Computed values

* TaNi3 in P63/mmc, neutral Ni vacancy, 24-atom cell: HSE06 DOS near E_F (about ±0.4 eV) 0.345 states/eV per atom
* Ir in C2/m, neutral V_Ir center (site 2 of 2), 27-atom cell: PBEsol DOS near E_F (about ±0.4 eV) 1.064 states/eV per atom
* Cu, substitutional vanadium impurity, 6.25% V: LDA DOS near E_F (about ±0.4 eV) 0.529 states/eV per atom, spin polarization around the Fermi energy 18.22 %, net magnetic moment of the simulation cell (spin only) 2.264 Bohr magnetons, maximum spin magnetic moment on a single atom 1.483 Bohr magnetons
* Sr7Ca3 in C2/m, Sc_Sr center (site 3 of 4), 7.14% Sc: r²SCAN DOS near E_F (about ±0.4 eV) 1.310 states/eV per atom
* B2 NiAl in Pm-3m, V substituting for Ni, 1 in 16: HSE06 DOS near E_F (about ±0.4 eV) 0.346 states/eV per atom
* Nb3Cu in P4/nmm, neutral V_Nb center (next to 5 Cu and 4 Nb), 32-atom cell: r²SCAN DOS near E_F (about ±0.4 eV) 0.921 states/eV per atom
* MgY2Al in P4/mmm, neutral Al vacancy, 32-atom cell: r²SCAN DOS near E_F (about ±0.4 eV) 0.752 states/eV per atom
* HfZr3Sb2P2 in P3m1, S substituting for P (next to 3 Hf and 3 Zr), 1 in 8: PBEsol DOS near E_F (about ±0.4 eV) 0.273 states/eV per atom
* Ca4MgGa3 in P4/mmm, neutral V_Ga center (site 3 of 3), 32-atom cell: HSE06 DOS near E_F (about ±0.4 eV) 0.420 states/eV per atom
* Hf6MoAl in C2/m, neutral Al_Hf center (12-fold site), 32-atom cell: mBEEF DOS near E_F (about ±0.4 eV) 0.871 states/eV per atom
* Hf2Ge in I4/mcm, W_Ge center, 1 in 8: r2SCAN+SOC DOS near E_F (about ±0.4 eV) 0.627 states/eV per atom
* Sr3CaFe4O12 in Amm2, Ba_Sr center (site 3 of 3), 1 in 6: HSE12 DOS near E_F (about ±0.4 eV) 0.067 states/eV per atom, spin polarization around the Fermi energy 99.86 %, net magnetic moment of the simulation cell (spin only) 32 Bohr magnetons, maximum spin magnetic moment on a single atom 3.732 Bohr magnetons